Crystal	Space group	Case	expt.	Method	Surface energy [J/m2]
ZnSe	R3m	(11-20) surface, 6.0 Å film	ZnSe (F-43m): surface energy 0.6 J/m² ((110) face, fracture energy, fracture experiments)	PET-MAD-S 1.6 (machine-learned potential)	0.44